First-principles data

C18H16N2O4 (P-1, triclinic), -2% equibiaxial strain in (100) by HSE06+D3 → longest center-to-vertex distance in the C coordination polyhedron 1.474 Å